{"compound": "GeO₂", "space_group": "P2₁/c", "method": "PET-OMat-S+D3(BJ) (machine-learned potential)", "remark": "without LO-TO splitting", "highest zone-center phonon [cm⁻¹]": 889, "measured": "GeO2 (rutile, P42/mnm): highest zone-centre phonon = 870 cm⁻¹ (B2g Raman)"}
{"compound": "Zn₃Al", "space_group": "R3̄m", "system": "+3% biaxial strain in (0001), no Poisson relaxation", "method": "DFT (r2SCAN)", "lowest optical phonon at the zone centre (negative if imaginary) [cm⁻¹]": 88.34}